Calculated properties

KP2PtRb (Cmcm, No. 63) by r²SCAN+rVV10 => volume 27.3 Å^3/atom